Computed values

| compound | space group | system | functional | remark | calculated smallest valence-to-conduction band separation at the same k-point [eV] |
|---|---|---|---|---|---|
| BaDy2O4 | Pnma | - | HSE06 | 4f levels left out | 4.75 |
| CaSc₂ThO₆ | Pmc2₁ | - | r2SCAN | - | 4.76 |
| Ti₃Pt₄Sb₄ | I4̄2m | - | HSE06 | - | 1.71 |
| LiAsTeS | Cm | - | HSE06 | - | 0.51 |
| Ge2PoO6 | C2/c | no spin | r²SCAN+rVV10 | - | 3.74 |
| CaCdMn₂O₆ | Pmn2₁ | - | HSE06 | - | 2.12 |
| LiAgO2 | P21/m | - | HSE06 | - | 2.45 |
| NaLuSi₂O₆ | C2/c | - | r2SCAN | - | 5.51 |